Calculated properties

When the recoil ejection of OSiF2(OH) from the surface of α-cristobalite SiO2(101) with 4.9 F per nm², after adding 3.7 HF per nm² (whole OSiF2(OH) group kicked along the outward surface normal, 1 O–Si bond to the surface, group's O atom 2.60 Å below the topmost atom, 1.63 nm² cell, 0 K) is calculated with r²SCAN molecular dynamics (remark: not checked against measurements), the estimated outward kinetic energy of the ejected OSiF2(OH) after a recoil of 12.48 eV is 0.16 eV.